Simulation summary

At the DFT-PBE level, KNaPbN2 in P-4m2 shows a formation energy from the elements of 0.54 eV/atom.